First-principles data

* Mo3VS6Se2 (Pm), v_Se[0] center (next to 1 Mo and 2 V), relative to the pure elements, supercell of 24 atoms: OFR2 (remark: doubtful: it includes the strain energy of another functional's geometry) formation energy 2.1 eV
* Ti4ZnInN2 (P-6m2), neutral In vacancy, 32-atom cell, from the pure elements: r2SCAN+D3(BJ) formation energy 2.5 eV
* In3Al4As4Sb3 (P1), V_As[0] center (site 3 of 4), relative to the pure elements, supercell of 42 atoms: GGA-PBEsol (remark: doubtful) formation energy 2.4 eV
* In7PAs4Sb2 (R3m), V_In[0] center (site 3 of 7), relative to the pure elements, supercell of 42 atoms: r2SCAN+rVV10 (remark: doubtful: it includes the strain energy of another functional's geometry) formation energy 2.1 eV
* Sc8Ge3BiTe4 (R-3m), Ge_Te[0] center (site 2 of 2), relative to the pure elements, supercell of 32 atoms: r2SCAN-L (remark: doubtful: it includes the strain energy of another functional's geometry) formation energy 1.8 eV
* WMo3C2 (P2), neutral Mo interstitial, 24-atom cell, from the pure elements: LDA (remark: doubtful: it includes the strain energy of another functional's geometry) formation energy 5.4 eV
* HgGaAlS3Se (P1), Se_Hg[0] center, relative to the pure elements, supercell of 35 atoms: GGA-PBEsol formation energy 1.8 eV
* Cr2Ir (Fd-3m), V_Ir[0] center, Ir-rich limit, 24-atom supercell: r2SCAN-L (remark: doubtful: it includes the strain energy of another functional's geometry) formation energy 3.6 eV
* CaAgBi (Cmc2_1), V_Ca[0] center, relative to the pure elements, supercell of 24 atoms: r²SCAN (remark: doubtful) formation energy 2.7 eV
* Mg3Rh3Bi (R-3m), V_Bi[0] center, relative to the pure elements, supercell of 28 atoms: HSE (remark: doubtful: it includes the strain energy of another functional's geometry) formation energy 2.7 eV
* In2BiSbTe4 (P2/m), In_Bi[0] center, relative to the pure elements, supercell of 32 atoms: r2SCAN+D3(BJ) (remark: doubtful) formation energy -0.6 eV
* Ti3VC3 (Cmcm), neutral Ti vacancy (site 2 of 2), 28-atom cell, from the pure elements: r²SCAN formation energy 7.1 eV
* ZrTi2In5 (I4/mmm), neutral In vacancy (next to 6 In, 4 Ti and 2 Zr), 32-atom cell, from the pure elements: LDA (remark: doubtful: it includes the strain energy of another functional's geometry) formation energy 2.1 eV
* CuPS (Pnma), S_i[0] center, relative to the pure elements, supercell of 24 atoms: GGA-PBEsol formation energy 1.5 eV
* BaMg4Ge2Si (P4/mmm), Ge_i[0] center, relative to the pure elements, supercell of 32 atoms: HSE (remark: doubtful: it includes the strain energy of another functional's geometry) formation energy 1.5 eV
* K3WS4 (I-43m), V_W[0] center, relative to the pure elements, supercell of 32 atoms: r2SCAN+SOC formation energy 4.5 eV
* Mg5Rh2Pt (Pbam), Rh_Pt[0] center, relative to the pure elements, supercell of 32 atoms: MS-B86bl (remark: doubtful: it includes the strain energy of another functional's geometry) formation energy 0.7 eV
* LiAg2SbS4 (I-4), neutral Ag vacancy (site 2 of 2), 32-atom cell, from the pure elements: SevenNet-l3i5 (machine-learned potential) formation energy 1.0 eV
* Mg2Au9Ag (P4/mmm), Ag_i[0] center, relative to the pure elements, supercell of 48 atoms: r²SCAN formation energy 3.2 eV
* MgZn3SeTe3 (R3m), Se_Te[0] center (site 3 of 3), relative to the pure elements, supercell of 32 atoms: AM05 (remark: doubtful: it includes the strain energy of another functional's geometry) formation energy -0.6 eV
* Ga5AlN6 (Pm), V_Ga[0] center (site 5 of 5), relative to the pure elements, supercell of 24 atoms: AM05 (remark: doubtful: it includes the strain energy of another functional's geometry) formation energy 7.4 eV
* Sc3Pt2Au (P4/mmm), Au_Pt[0] center, relative to the pure elements, supercell of 24 atoms: GGA-PBEsol formation energy 0.8 eV
* Cs2Sb (Pnma), V_Cs[0] center (11-fold site), Cs-rich limit, 48-atom supercell: r2SCAN+rVV10 formation energy 1.3 eV
* BaMg11Zn (C2/m), V_Ba[0] center, relative to the pure elements, supercell of 52 atoms: optB88-vdW (remark: doubtful: it includes the strain energy of another functional's geometry) formation energy 2.7 eV
* La2PdGe2 (C2/m), Ge_Pd[0] center, relative to the pure elements, supercell of 30 atoms: GGA-PBEsol formation energy 0.6 eV
* Sn4S6SeTe (R3m), neutral Te-on-S antisite (site 1 of 2), 24-atom cell, from the pure elements: GGA-PBEsol formation energy 0.7 eV
* Y8AuGe5 (I-4), V_Y[0] center (next to 1 Au and 2 Ge), relative to the pure elements, supercell of 28 atoms: HSE (remark: doubtful: it includes the strain energy of another functional's geometry) formation energy 2.7 eV
* RaPdO3 (P6_3mc), V_O[0] center, relative to the pure elements, supercell of 30 atoms: r²SCAN formation energy 2.2 eV
* β-bismuth monoiodide (C2/m), V_I[0] center (site 2 of 2), Bi-rich limit, 24-atom supercell: rev-vdW-DF2 formation energy 1.1 eV
* Cd7ZnS7Te (R3m), neutral S vacancy (site 6 of 7), 48-atom cell, from the pure elements: PBEsol+D3 (remark: doubtful: it includes the strain energy of another functional's geometry) formation energy 3.5 eV
* ordered In0.25Ga0.75S (R3m), Ga_i[0] center, relative to the pure elements, supercell of 32 atoms: vdW-DF-C09 (remark: doubtful: it includes the strain energy of another functional's geometry) formation energy 1.6 eV
* Co2Cu2Al3 (Cm), Al_Co[0] center (13-fold site), relative to the pure elements, supercell of 35 atoms: GGA-PBEsol formation energy 0.7 eV